DFT results

Calculations on an O atom (bonded to 3 Ga; 2.88 Å from the defect) at an O vacancy (charge +2; the missing O was bonded to 3 Ga; nearest metals Ga at 1.9 Å, Ga at 1.9 Å, Ga at 2.0 Å, Ga at 3.1 Å and Ga at 3.2 Å) in non-crystalline Ga2O3 with HSE06 on r2SCAN geometries (remark: such values missed their lab check; a learned potential made the glass) yield a nuclear quadrupole coupling constant C_Q of ¹⁷O of 5.80 MHz.
Calculations on P substituting for Se in an isolated 2H-WSe2 monolayer biaxially compressed by 2% with rev-vdW-DF2 yield an equilibrium charge state at midgap of -1 e.
Calculations on the band of the rock of CH3 bonded to N (mixed with the rock of CH3 bonded to C; rock of CH2 bonded to C and N; the lower in wavenumber of 2 such; 4 modes per cell) at the reacting site before the step (O)2Hf(NEtMe)2* + H2O → (O)2Hf(NEtMe)(OH)* + HNEtMe (earlier: Hf(NEtMe)4 binds at O-H and loses NEtMe as HNEtMe, then the grafted group loses NEtMe as HNEtMe to another O-H) on a-SiO2 surface at a coverage of 4.1 OH/nm² (in-plane cell area of 1.5 nm²) with PBEsol (remark: not checked against measurements; one small patch, and a learned potential made the glass; rough, from few k-points) yield a total in-plane IR intensity per cell (both components added) of 12 km/mol.
Calculations on a surface W atom (bonded to H and 10 W; level with the adsorbate-free surface's top heavy atom) beside intact adsorbed (benzene)(1,3-cyclohexadiene)ruthenium on clean W(110) surface (surface coverage 0.88 nm⁻²) with PBEsol ΔSCF on r2SCAN+rVV10 geometries (remark: its lab check passed, but had no case like this; partly dissociated, with a bond stretched by over 18%) yield an EB(W 4f7/2) (EF = 0, calibrated to one experimental line) of 31.22 eV and a W 4f7/2 binding energy shift relative to the substrate peak of -0.17 eV.
Calculations on Ru diffusion along the coincidence interface of Rh(111) with Si-terminated 3C-SiC(111) (matched at 4:3 surface cells, rotated by 30°, SiC strained by 0.7% and 0.7%) with RPBE (remark: the same calculation in r2SCAN missed its lab check; an idealized interface; not relaxed in its magnetic state) yield an energy of the segregated solute minus that at its most stable site in bulk Rh of 0.00 eV.
With r2SCAN + T-matrix and Boltzmann transport, we obtain for chromium incorporated on the indium sublattice (CrIn) in cubic In2O3 (indium site of point symmetry C2, charge-neutral, total spin moment 3 μB per defect) (remark: this method missed its lab check; leaves out scattering by the defect's spin or reorientation) a κL at 300 K with 1 × 10¹⁷ defects/cm³ of 13.4 W/m·K, a κL at 300 K with 1 × 10¹⁸ defects/cm³ of 13.4 W/m·K, a κL at 300 K with 1 × 10¹⁹ defects/cm³ of 13.4 W/m·K, a lattice contribution to the thermal conductivity at 300 K with 1 × 10²⁰ defects per cm³ of 12.8 W/m·K and a phonon heat conductivity for 1 × 10²¹ defects per cubic centimeter at 300 K of 10.1 W/m·K.
Calculations on a Ga atom (bonded to 5 O; 1.99 Å from the defect) at an O vacancy with one H 3.4 Å away (charge +1; as H on metal; the missing O was bonded to 1 In and 3 Ga; the metals nearest to the vacant site are Ga at 1.8 Å, Ga at 2.0 Å, Ga at 2.2 Å, In at 2.7 Å and Ga at 3.3 Å) in amorphous In-Ga oxide (In:Ga = 1:2) with r²SCAN (remark: such values missed their lab check; a learned potential made the glass; the sign means little, as η is near 1) yield a C_Q (e²qQ/h) of ⁷¹Ga of -25.1 MHz and a quadrupolar asymmetry parameter ηQ of 0.97.
Calculations on a Si dangling bond (backed by two Si and one O) with B in place of the Si (charge 0; 1.0 Å into the Si from the Si/SiO2 interface at the channel's lower face; nearest its centre are B at 0.0 Å, O at 1.4 Å and Si at 2.1 Å) in a stack of Si(001) channel with La-doped HfO2/SiO2 as gate dielectric with PBEsol on HSE06 geometries (remark: atoms' shifts narrowly missed their lab check; one small model of the interface) yield a defect-induced O 1s BE shift in the initial-state approximation (one atom, 1.4 Å from the defect center) of 0.53 eV, a defect-induced Si 2p core-level binding energy shift (initial-state approximation, mean of 2 atoms at 2.1 Å from the defect centre) of -0.05 eV, a defect-induced Si 2p BE shift in the initial-state approximation (one atom, 2.8 Å from the defect center) of 0.24 eV, a defect-induced Si 2p BE shift in the initial-state approximation (one atom, 3.1 Å from the defect center) of 0.04 eV, a defect-induced Si 2p BE shift in the initial-state approximation (one atom, 3.3 Å from the defect center) of 0.01 eV and a defect-induced Si 2p core-level binding energy shift (initial-state approximation, single atom at 3.7 Å from the defect centre, lower-valued of 2 groups there) of -0.02 eV.
With r2SCAN+rVV10, we obtain for an O vacancy near the interface of an amorphous Al2O3 layer on a MoS2 monolayer (depth 3.7 Å in a-Al2O3 from interface 1, 3-fold Al-coordinated site, EF = EV(1L-MoS2), O2 molecule as reference) (remark: one site in one model; not checked against measurements) a formation energy of the defect with charge q = 0 of 7.05 eV.
Calculations on gadolinium incorporated on the aluminum sublattice (GdAl) in monoclinic Al7BN8 [Cm, monoclinic] (atomically ordered alloy, substitution at the 4b Wyckoff site, 4 neighbouring N atoms, average site–N distance 1.90 Å) with r²SCAN (remark: this charge state isn't settled) yield a closest gadolinium–nitrogen distance, charge state +3 of 2.15 Å and a distance of the Gd atom from the lattice site, charge +3 of 0.91 Å.
Calculations on tin incorporated on the hafnium sublattice neighboring an oxygen self-interstitial (Sn_Hf–O_i) in monoclinic HfO2 [P21/c, monoclinic] (charge -1, spin 1/2, about C1 symmetry, nucleus: Hf with 8 O at 2.06 to 2.32 Å, 2.1 Å from the atom with the most spin) with PBEsol on HSE06 geometries (remark: this charge is never the stable one) yield a ∫(ρ↑ − ρ↓) dV over the atom's Voronoi cell of -0.011 electrons.
With DD-PBE0 on r2SCAN+rVV10 geometries, we obtain for perovskite SrHfO3 with 1 In for Hf and 1 F for O in 8 formula units (lowest arrangement found, stress-free, space group P1) (remark: not checked against measurements) a computed energy gap of 6.19 eV.